Compound, Space group, System, Method, Remark, E_vac − E_F [eV], expt.
NiScLaS3(010) surface, P2_1/m, film thickness 9.3 Å, r2SCAN+rVV10, -, 4.16, -
Zr2YCa3N6(010) surface, C2/m, film thickness 5.0 Å, DFT-r2SCAN, -, 3.69, -
Zr2ZnAl, -, "(010) film, about 8 Å thick (on the ordered crystal's own axes), with Ga for the outermost Al", DFT-r2SCAN, -, 3.31, -
ZnBa, -, "(110) film, ~11 Å thick, outermost Ba replaced by Zr", optB88-vdW, -, 3.36, -
AgPdMgSr(11-20) surface, R3m, film thickness 4.6 Å, HISS+SOC, doubtful, 3.46, -
InPd7Ge2(100) surface, I4/mmm, film thickness 6.0 Å, DFT-r2SCAN, -, 4.75, -
Ni6ZnGa8, R-3, "(0001) surface, 9.7 Å film", DFT-HSE06, -, 4.40, -
Cu2AgNi(11-20) surface, R3m, film thickness 6.6 Å, vdW-DF-cx, -, 4.32, -
Th2NSbO, -, "(100) film, about 10 Å thick", DFT-HSE06, -, 2.90, -
MgLaPd2Zn, I-4m2, "(100) surface, 8.0 Å film", DFT-PBEsol, -, 3.55, -
Au2Pd(10-11) surface, R-3m, film thickness 3.7 Å, r2SCAN+SOC, -, 5.11, -
Al5Co2Hf(100) surface, I4/mmm, film thickness 7.9 Å, DFT-HSE06, -, 4.49, -
MgCu5, C2/m, "(100) surface, 11.6 Å film", DFT-PBEsol, -, 4.44, -
In2Hf, -, "(001) film, ~13 Å thick, outermost In replaced by Al", DFT-HSE06, -, 3.98, -
Nb2TiSnS8, C2, "sheet, 2-layer-thick film", DFT (LDA), -, 5.78, -
Ti4SiC2Sb, P-6m2, "(11-20) surface, 4.7 Å film", r2SCAN+SOC, -, 3.73, -
CoHfYAs2(10-10) surface, P6_3mc, film thickness 10.4 Å, DFT-PBEsol, doubtful, 3.59, -
GaMg4Ba5(101) surface, P4/mmm, film thickness 8.1 Å, DFT-PBEsol, -, 2.69, -
NiPtFe2(100) surface, I-4m2, film thickness 3.7 Å, DFT-r2SCAN, -, 4.40, -
Nb9Ta2(001) surface, C2/m, film thickness 12.4 Å, HSEsol, -, 3.92, -
IrRuMnGe(110) surface, F-43m, film thickness 4.2 Å, r2SCAN+rVV10, doubtful, 4.54, -
AlMn2Si(110) surface, P4/mmm, film thickness 6.1 Å, r2SCAN+rVV10, -, 4.62, -
Ta5Pt, Cmmm, "(010) surface, 6.7 Å film", DFT-HSE06, -, 4.69, -
CuO(100) surface, I4/m, film thickness 6.8 Å, DFT-HSE06, -, 4.82, CuO (C2/c): work function = 5.34 eV (photoemission)
Sn2CuLi2(001) surface, I4_1/amd, film thickness 9.6 Å, SG4, -, 3.71, -
ε1-Cu3Ge(001) surface, -, film thickness 9.0 Å, DFT-PBEsol, -, 4.63, "Cu3Ge (Pmmn): work function = 4.47 eV (epitaxial film on sapphire, average value, Kelvin probe force microscopy)"
RhRu4Ti5(101) surface, P4/mmm, film thickness 12.0 Å, DFT-HSE06, -, 3.59, -
In2CuNi2(10-10) surface, P-3m1, film thickness 10.7 Å, DFT (LDA), -, 4.57, -
PdNiIn3, P-3m1, "(11-20) surface, 4.4 Å film", DFT (LDA), -, 4.43, -
ScPd2In7, I4/mmm, "(100) surface, 6.8 Å film", DFT (LDA), -, 4.27, -
TaFeB4, P6/mmm, "(11-20) surface, 6.2 Å film", r2SCAN+rVV10, "doubtful: the cells may be in different spin or electronic states, so their differences needn't come from the stated change", 4.92, -
TiNb3Hf2C6(100) surface, C2/m, film thickness 9.5 Å, DFT-PBEsol, -, 3.70, -